Simulation summary

We ran r²SCAN on monoclinic InGa₄Al (C2/m) and found that its permittivity at 633 nm (ε1) is -44 and its permittivity at 633 nm (ε2) is 35.
We ran r²SCAN on orthorhombic YZn (Cmcm) and found that its permittivity at 633 nm (ε1) is -7.7 and its permittivity at 633 nm (ε2) is 14.